Q: What does DFT (r2SCAN) give for an O atom (bonded to 3 Zn; 3.39 Å from the defect) at an O vacancy holding two H (charge 0; as two H on metals; the missing O was bonded to 2 Ga and 1 Zn; nearest metals Zn at 1.8 Å, Ga at 2.0 Å, Ga at 2.2 Å, In at 3.6 Å and Zn at 3.7 Å) in amorphous InGaZnO4 (cooled at 270 K/ps) (remark: not checked against measurements; a learned potential made the glass; includes a lasting rearrangement of the glass; with the core hole its sign may differ)?
A: The initial-state O 1s binding-energy shift (relative to its element's mean in the defect-free film) is -0.56 eV and the initial-state O 1s binding-energy shift (relative to the same atom without the defect) is -0.21 eV.